Calculated properties

Within transition-state theory on r²SCAN+rVV10, RuO4 adsorbed on a full inhibitor layer of butanoic acid (bound by nPrCOOH → C4H7O2* + ½ H2; 6.3 per nm²), less one molecule per cell, on bare Ru(0001) (1.57 nm² cell) (remark: not checked against measurements; it binds more strongly between the inhibitors; the adsorbed precursor is ionized, so this holds only at about one per cell; with estimated vibrations) is found to have an Arrhenius activation energy E_a,des for desorption of the intact molecule, T = 250 °C of 0.90 eV, a base-10 logarithm of the Arrhenius A factor for non-dissociative desorption in s⁻¹ at 250 °C of 15.4, a log10 k_des (k_des in s⁻¹) for desorption of the intact molecule at 150 °C of 4.6, a log10 k_des (k_des in s⁻¹) for desorption of the intact molecule at 250 °C of 6.7 and a log10 k_des (k_des in s⁻¹) for desorption of the intact molecule at 350 °C of 8.1.

Within optB88-vdW//r²SCAN+rVV10, tris(cyclopentadienyl)lanthanum adsorbed on a full inhibitor layer of butanethiol (bound by BuSH → C4H9S* + ½ H2; 6.1 per nm²) on bare W(110) (1.48 nm² cell) (remark: not checked against measurements) is found to have an E_ads of the molecule (negative = bound) of -0.81 eV.

The reaction [C6H5O3P]H* + HfCl4 → [C6H5O3P]HfCl3* + HCl at a full inhibitor layer of phenylphosphonic acid (bound by PhPO3H2 + OH* → PC6H5O3* + H* + H2O; 3.3 per nm²), less one molecule per cell, on amorphous HfO2 with 6.7 OH per nm² (1.19 nm² cell) was studied in ωB97M-V//r²SCAN+rVV10 (remark: not checked against measurements; one patch of a glass that a learned potential made), where its apparent barrier (transition state vs. separated reactants) equals -0.98 eV, its E_a from the adsorbed state equals 0.81 eV, its ΔE_rxn (separated reactants → adsorbed products) equals -1.32 eV and its reaction energy to the fully separated products, referenced to the separated reactants equals -1.02 eV.

Within transition-state theory on r²SCAN+rVV10, the reaction Mo(CO)5* + H2 → Mo(CO)4(H2)* + CO on methylated amorphous SiO2 (a model of SiOCH), with 2.8 Si-CH3 and 1.4 OH per nm², carrying the product of Mo(CO)6 → Mo(CO)5* + CO (1.45 nm² cell, gas at 10 Pa) (remark: not checked against measurements; one patch of a glass that a learned potential made; the ligand could probably leave far faster unaided; the slab may have a lower form) is found to have a log10 of the pre-exponential factor for the reaction from the adsorbed state in s⁻¹ at 250 °C of 14.3 and a log10 of the surface reaction rate constant relative to the adsorbed state, k in s⁻¹, T = 250 °C of 0.7.

The reaction Ru(tmm)(CO)3 → Ru(tmm)(CO)2* + CO* (Ru(tmm)(CO)3 = tricarbonyl(trimethylenemethane)ruthenium) at a full inhibitor layer of 1-hexene (bound by BuCHCH2 → C6H11* + ½ H2; 2.7 per nm²), less one molecule per cell, on bare Cu(111) (1.48 nm² cell) was studied in optB88-vdW//r²SCAN+rVV10 (remark: not checked against measurements; the inhibitors move aside, over an unknown barrier), where its ΔE_rxn (separated reactants → adsorbed products) equals -1.23 eV.

Within transition-state theory on optB88-vdW//r²SCAN+rVV10, the reaction Ru(acac)(CO)2* + H2 → RuH(CO)2* + Hacac on TiN(111), with a full layer of O in the places of the next N, and H on one O in three, carrying the product of O-H* + Ru(acac)2(CO)2 → O-Ru(acac)(CO)2* + Hacac (1.62 nm² cell, gas at 10 Pa) (remark: not checked against measurements; the precursor's own reaction is doubtful) is found to have a log10 of the site-normalised net rate (s⁻¹) at 150 °C, parallel reactions not considered of -10.8, a log10 of the site-normalised net rate (s⁻¹) at 250 °C, parallel reactions not considered of -8.2, a log10 of the site-normalised net rate (s⁻¹) at 350 °C, parallel reactions not considered of -6.5 and a log10 of the site-normalised net rate (s⁻¹) at 450 °C, parallel reactions not considered of -5.2.